{"formula": "Ba2RhZn3Ge4", "sg": "P-4m2", "xc": "r2SCAN", "EFG tensor eigenvalue V_zz for Ba [×10²¹ V/m²]": 1.02, "electric field gradient asymmetry η at the barium nucleus": 0.10, "magnitude of e²qQ/h at the Ba site [MHz]": 5.85, "highest nuclear quadrupole resonance frequency of barium [MHz]": 2.93, "EFG tensor eigenvalue V_zz for Rh [×10²¹ V/m²]": 3.97, "electric field gradient asymmetry η at the rhodium nucleus": 0.00}
{"formula": "Y4As3Se", "sg": "I4/mmm", "xc": "r2SCAN", "EFG tensor eigenvalue V_zz for Se [×10²¹ V/m²]": 0.35, "electric field gradient asymmetry η at the selenium nucleus": 0.00}
{"formula": "ZnGeF6", "sg": "R-3", "xc": "r2SCAN", "EFG tensor eigenvalue V_zz for Zn [×10²¹ V/m²]": -0.51, "electric field gradient asymmetry η at the zinc nucleus": 0.00, "magnitude of e²qQ/h at the Zn site [MHz]": 1.52, "highest nuclear quadrupole resonance frequency of zinc [MHz]": 0.455, "EFG tensor eigenvalue V_zz for Ge [×10²¹ V/m²]": -0.36, "electric field gradient asymmetry η at the germanium nucleus": 0.00}
{"formula": "SrYCoO4", "sg": "I4mm", "xc": "r2SCAN+U", "EFG tensor eigenvalue V_zz for Co [×10²¹ V/m²]": 1.34, "electric field gradient asymmetry η at the cobalt nucleus": 0.00, "magnitude of e²qQ/h at the Co site [MHz]": 13.6, "highest nuclear quadrupole resonance frequency of cobalt [MHz]": 2.91}
{"formula": "Mg5RhPd6", "sg": "Immm", "xc": "r2SCAN", "EFG tensor eigenvalue V_zz for Rh [×10²¹ V/m²]": -1.92, "electric field gradient asymmetry η at the rhodium nucleus": 0.70}
{"formula": "C18H20N8O2Pd", "sg": "P-1", "xc": "r2SCAN+rVV10", "EFG tensor eigenvalue V_zz for O [×10²¹ V/m²]": -16.7, "electric field gradient asymmetry η at the oxygen nucleus": 0.92, "magnitude of e²qQ/h at the O site [MHz]": 10.3, "highest nuclear quadrupole resonance frequency of oxygen [MHz]": 2.77}
{"formula": "ScRh2Sn", "sg": "I4/mmm", "xc": "r2SCAN", "EFG tensor eigenvalue V_zz for Sc [×10²¹ V/m²]": -0.58, "electric field gradient asymmetry η at the scandium nucleus": 0.00, "magnitude of e²qQ/h at the Sc site [MHz]": 3.09, "highest nuclear quadrupole resonance frequency of scandium [MHz]": 0.663, "EFG tensor eigenvalue V_zz for Rh [×10²¹ V/m²]": 0.87, "electric field gradient asymmetry η at the rhodium nucleus": 0.00}
{"formula": "SrPd9Ga2", "sg": "I41/amd", "xc": "r2SCAN", "EFG tensor eigenvalue V_zz for Sr [×10²¹ V/m²]": -0.24, "electric field gradient asymmetry η at the strontium nucleus": 0.00, "magnitude of e²qQ/h at the Sr site [MHz]": 1.75, "highest nuclear quadrupole resonance frequency of strontium [MHz]": 0.291, "EFG tensor eigenvalue V_zz for Ga [×10²¹ V/m²]": 5.22, "electric field gradient asymmetry η at the gallium nucleus": 0.11}